First-principles data

Task: estimate the r²SCAN shifted to the HSE06 gap result for trigonal Gd2O2(CN2) in P-3m1.
Answer: direct-transition absorption onset at α = 1 × 10⁴ cm⁻¹ 5.13 eV, computed optical absorption onset relative to E_g 0.02 eV, direct-transition absorption onset at α = 10 × 10⁴ cm⁻¹ 5.47 eV, direct-transition absorption coefficient α(589 nm) 0.00 per μm and ideal solar conversion efficiency of a 0.5 micron thick PV cell without phonon-assisted absorption 0.0 %

Task: estimate the r²SCAN shifted to the HSE06 gap result for monoclinic BaBi2F8 in C2/m.
Answer: direct-transition absorption onset at α = 1 × 10⁴ cm⁻¹ 6.31 eV, computed optical absorption onset relative to E_g 0.57 eV, direct-transition absorption onset at α = 10 × 10⁴ cm⁻¹ 6.36 eV, direct-transition absorption coefficient α(589 nm) 0.00 per μm and ideal solar conversion efficiency of a 0.5 micron thick PV cell without phonon-assisted absorption 0.0 %

Q: What does r²SCAN+rVV10 shifted to the HSE06 gap give for monoclinic C14H20O5 in P2_1?
A: The direct-transition absorption onset at α = 1 × 10⁴ cm⁻¹ is 5.44 eV, the computed optical absorption onset relative to E_g is 0.01 eV, the direct-transition absorption onset at α = 10 × 10⁴ cm⁻¹ is 5.66 eV, the direct-transition absorption coefficient α(589 nm) is 0.00 per μm and the ideal solar conversion efficiency of a 0.5 micron thick PV cell without phonon-assisted absorption is 0.0 %.

Task: estimate the r²SCAN shifted to the HSE06 gap result for monoclinic PmO(OH) in P2_1/m (remark: 4f levels left out).
Answer: direct-transition absorption onset at α = 1 × 10⁴ cm⁻¹ 5.92 eV, computed optical absorption onset relative to E_g 0.50 eV, direct-transition absorption onset at α = 10 × 10⁴ cm⁻¹ 6.24 eV, direct-transition absorption coefficient α(589 nm) 0.00 per μm and ideal solar conversion efficiency of a 0.5 micron thick PV cell without phonon-assisted absorption 0.0 %

Q: What does r²SCAN+U shifted to the HSE06 gap give for rhombohedral SrMnF6 in R-3m?
A: The direct-transition absorption onset at α = 1 × 10⁴ cm⁻¹ is 5.55 eV, the computed optical absorption onset relative to E_g is 0.37 eV, the direct-transition absorption onset at α = 10 × 10⁴ cm⁻¹ is 6.20 eV, the direct-transition absorption coefficient α(589 nm) is 0.00 per μm and the ideal solar conversion efficiency of a 0.5 micron thick PV cell without phonon-assisted absorption is 0.0 %.

Q: What does r²SCAN+rVV10 shifted to the HSE06 gap give for AgPbBrCl2 in P21/m?
A: The direct-transition absorption onset at α = 1 × 10⁴ cm⁻¹ is 3.40 eV, the computed optical absorption onset relative to E_g is 0.09 eV, the direct-transition absorption onset at α = 10 × 10⁴ cm⁻¹ is 3.99 eV, the direct-transition absorption coefficient α(589 nm) is 0.00 per μm and the ideal solar conversion efficiency of a 0.5 micron thick PV cell without phonon-assisted absorption is 1.8 %.

Q: What does r²SCAN shifted to the HSE06 gap give for monoclinic Ag2WTe4O12 in C2/c?
A: The direct-transition absorption onset at α = 1 × 10⁴ cm⁻¹ is 3.90 eV, the computed optical absorption onset relative to E_g is 0.03 eV, the direct-transition absorption onset at α = 10 × 10⁴ cm⁻¹ is 4.34 eV, the direct-transition absorption coefficient α(589 nm) is 0.00 per μm and the ideal solar conversion efficiency of a 0.5 micron thick PV cell without phonon-assisted absorption is 0.1 %.

Q: What does r²SCAN+U shifted to the HSE06 gap give for triclinic MnFe3Sb2(PO4)6 in P1?
A: The direct-transition absorption onset at α = 1 × 10⁴ cm⁻¹ is 3.51 eV, the computed optical absorption onset relative to E_g is 0.09 eV, the direct-transition absorption onset at α = 10 × 10⁴ cm⁻¹ is 4.33 eV, the direct-transition absorption coefficient α(589 nm) is 0.00 per μm and the ideal solar conversion efficiency of a 0.5 micron thick PV cell without phonon-assisted absorption is 1.0 %.

Q: What does r²SCAN+rVV10 shifted to the HSE06 gap give for triclinic C13H10ClNO in P-1?
A: The direct-transition absorption onset at α = 1 × 10⁴ cm⁻¹ is 4.02 eV, the computed optical absorption onset relative to E_g is 0.02 eV, the direct-transition absorption onset at α = 10 × 10⁴ cm⁻¹ is 4.10 eV, the direct-transition absorption coefficient α(589 nm) is 0.00 per μm and the ideal solar conversion efficiency of a 0.5 micron thick PV cell without phonon-assisted absorption is 0.0 %.

Task: estimate the r²SCAN shifted to the HSE06 gap result for tetragonal AcOBr in P4/nmm.
Answer: direct-transition absorption onset at α = 1 × 10⁴ cm⁻¹ 6.09 eV, computed optical absorption onset relative to E_g 0.63 eV, direct-transition absorption onset at α = 10 × 10⁴ cm⁻¹ 6.85 eV, direct-transition absorption coefficient α(589 nm) 0.00 per μm and ideal solar conversion efficiency of a 0.5 micron thick PV cell without phonon-assisted absorption 0.0 %

Task: estimate the r²SCAN+rVV10 shifted to the HSE06 gap result for orthorhombic (H3O)SO3Cl in Pnma.
Answer: direct-transition absorption onset at α = 1 × 10⁴ cm⁻¹ 6.78 eV, computed optical absorption onset relative to E_g 0.38 eV, direct-transition absorption onset at α = 10 × 10⁴ cm⁻¹ 7.11 eV, direct-transition absorption coefficient α(589 nm) 0.00 per μm and ideal solar conversion efficiency of a 0.5 micron thick PV cell without phonon-assisted absorption 0.0 %

Q: What does r²SCAN+rVV10 shifted to the HSE06 gap give for Cs2CaAt2Cl2 in I4/mmm?
A: The direct-transition absorption onset at α = 1 × 10⁴ cm⁻¹ is 4.66 eV, the computed optical absorption onset relative to E_g is 0.04 eV, the direct-transition absorption onset at α = 10 × 10⁴ cm⁻¹ is 5.13 eV, the direct-transition absorption coefficient α(589 nm) is 0.00 per μm and the ideal solar conversion efficiency of a 0.5 micron thick PV cell without phonon-assisted absorption is 0.0 %.

Q: What does r²SCAN+rVV10 shifted to the HSE06 gap give for monoclinic C4H12ORe in C2/c?
A: The direct-transition absorption onset at α = 1 × 10⁴ cm⁻¹ is 3.39 eV, the computed optical absorption onset relative to E_g is 0.05 eV, the direct-transition absorption onset at α = 10 × 10⁴ cm⁻¹ is 5.77 eV, the direct-transition absorption coefficient α(589 nm) is 0.00 per μm and the ideal solar conversion efficiency of a 0.5 micron thick PV cell without phonon-assisted absorption is 0.5 %.

Task: estimate the r²SCAN shifted to the HSE06 gap result for rhombohedral K2Sn(OH)6 in R-3.
Answer: direct-transition absorption onset at α = 1 × 10⁴ cm⁻¹ 5.97 eV, computed optical absorption onset relative to E_g 0.25 eV, direct-transition absorption onset at α = 10 × 10⁴ cm⁻¹ 6.83 eV, direct-transition absorption coefficient α(589 nm) 0.00 per μm and ideal solar conversion efficiency of a 0.5 micron thick PV cell without phonon-assisted absorption 0.0 %

Q: What does r²SCAN+rVV10 shifted to the HSE06 gap give for monoclinic CH4LiO3P in P2_1/c?
A: The direct-transition absorption onset at α = 1 × 10⁴ cm⁻¹ is 7.82 eV, the computed optical absorption onset relative to E_g is 0.23 eV, the direct-transition absorption onset at α = 10 × 10⁴ cm⁻¹ is 9.16 eV, the direct-transition absorption coefficient α(589 nm) is 0.00 per μm and the ideal solar conversion efficiency of a 0.5 micron thick PV cell without phonon-assisted absorption is 0.0 %.

Task: estimate the r²SCAN shifted to the HSE06 gap result for monoclinic CsRb2PuF6 in P2_1/c.
Answer: direct-transition absorption onset at α = 1 × 10⁴ cm⁻¹ 5.46 eV, computed optical absorption onset relative to E_g 2.17 eV, direct-transition absorption onset at α = 10 × 10⁴ cm⁻¹ 9.44 eV, direct-transition absorption coefficient α(589 nm) 0.00 per μm and ideal solar conversion efficiency of a 0.5 micron thick PV cell without phonon-assisted absorption 0.1 %